Simulation summary

Formula, Symmetry, System, Method, Result
GdNi9Zn2, R-3m, -, PBE+U, cell length a 4.815 angstrom; unit cell dimension c 23.22 angstrom
Co2NiAl, Fm-3m, P = 6 GPa, GGA-PBEsol, cell length a 5.534 angstrom; density 7.979 g/cm^3; average nearest-neighbor distance ⟨dNN⟩ 2.396 angstrom; mean bond length between the Co site and its 8 nearest neighbours 2.396 angstrom